Simulation summary

According to HSE06 hybrid DFT, free-standing monolayer WS2 (2H) under 4% biaxial tension (remark: such values missed their lab check) has a valence-band-maximum energy with respect to the vacuum level of -5.89 eV.
According to HSE06//r2SCAN+rVV10, amorphous Si3N4 with 4.3 NH2 and 4.3 NH per nm² (remark: one small patch, and a learned potential made the glass; the surface is metastable, as it has a lower form; a thin slab's edges, which may be those of its other face) has an absolute VBM position (vacuum level = 0) of -5.12 eV.
At the r2SCAN+rVV10 level, Si(100)-(2×1), with one OH and one H on each dimer, and every OH on the same side of the row (remark: a thin slab's edges, which may be those of its other face) shows an absolute VBM position (vacuum level = 0) of -4.87 eV and a conduction band minimum relative to the vacuum level of -3.56 eV.
According to HSE06 hybrid DFT, free-standing monolayer WSe2 (2H) under 4% biaxial tension (remark: such values missed their lab check) has a valence-band-maximum energy with respect to the vacuum level of -5.59 eV.
At the HSE06//r2SCAN+rVV10 level, α-quartz SiO2(0001) with 9.7 F per nm² (remark: this level lies at the slab's back; a thin slab's edges, which may be those of its other face) shows an absolute VBM position (vacuum level = 0) of -10.29 eV.
According to r2SCAN+rVV10, 4H-SiC(0001), with one H on each top Si atom (remark: a thin slab's edges, which may be those of its other face) has an absolute VBM position (vacuum level = 0) of -6.14 eV and a conduction band minimum relative to the vacuum level of -3.30 eV.